{"compound": "Th₂TeI₂", "space_group": "R-3m", "method": "optB86b-vdW", "calculated density [g/cm³]": 8.39, "ΔE vs. competing phases [meV/atom]": 51, "density of states at the Fermi level [per eV per atom]": 0.71}